Calculated properties

Compound; Space group; Method; Result
Rb3Ag2CaF9; P-3m1, no. 164; DFT-r2SCAN; E(VB) − E(VB−1) in the spin channel of the valence-band maximum 0.14 eV
AgIn2AsSe2; I-4m2, no. 119; r2SCAN+rVV10; B0 55 GPa
RbTl2TaBr8; P2/m; r2SCAN+rVV10; "electron DOS effective mass 3.0 mₑ; effective conduction band density of states (300 K) 1.3e+20 cm^-3; energy of the next conduction band above the lowest one 0.07 eV; effective hole mass 1.1 mₑ; hole density-of-states effective mass 2.7 mₑ; effective DOS Nv (T = 300 K) 1.1e+20 cm^-3"
LaZnPO; P4/nmm, no. 129; DFT-r2SCAN; "modulus of elasticity in shear 44.6 GPa; Young's modulus 113 GPa; Poisson ratio 0.27; ρ_calc 5.75 g/cm³; bulk modulus 78.3 GPa; AU 0.43"
Fe2Ni9Sn; P4/mmm; DFT-r2SCAN; electronic density of states at the Fermi level N(EF) 0.54 per eV per atom
SrCa4Mg5; P4/mmm, no. 123; DFT-r2SCAN; calculated band-gap energy 0.00 eV
K3Bi2NpS6; C2/m, no. 12; r2SCAN+rVV10; E_f -1.29 eV atom⁻¹
Zr5Zn4Al; P4/mmm, no. 123; DFT-r2SCAN; "mean net atomic charge of Zr from Bader analysis 1.03 e; mean net atomic charge of Zn from Bader analysis -1.07 e; mean net atomic charge of Al from Bader analysis -0.90 e"